Simulation summary

## VMnCo₂ (No. 225)
phonons alone in PBEsol, with the spins held in order, at 300 K results
phonon-limited resistivity at 300 K: 17.91 μΩ cm
phonon-limited mean free path of electrons at 300 K: 13.4 nm

## YSiH (No. 62)
DFT (r2SCAN) results
density: 4.37 g/cm³
energy above competing phases: 26 meV/atom
states at Fermi level: 0.15 per eV per atom

## Zr₁₂IrSb₃ (No. 1)
DFT (r2SCAN) results
magnetic moment: 0.00 μB per atom

## NaBaC₈ (No. 47)
r2SCAN+rVV10 results
density: 3.72 g/cm³
cohesive energy: 6.51 eV/atom
states at Fermi level: 0.271 per eV per atom

## LiYIn₂ (No. 63)
DFT-PBEsol results
formation energy: -0.48 eV per atom

## SnO (No. 15)
optB86b-vdW results
formation energy: -1.36 eV per atom
experimental value: SnO (P4/nmm): formation enthalpy -280.7 kJ/mol (298 K)

## NbBeB (P63/mmc)
DFT-PBEsol results
resistivity at 300 K of a square wire 8 nm wide: 40.3 μΩ cm

## LiSbS2 (C2/m)
r2SCAN, of the electrons alone, at long wavelengths results
birefringence: 0.725
refractive index: 2.680